Computed values

Compound, Space group, Method, ΔE_f [eV atom⁻¹]
hexagonal In2Cs3Br9, No. 194, r²SCAN+rVV10, -1.54
orthorhombic YNaSiO4, No. 62, r2SCAN, -3.22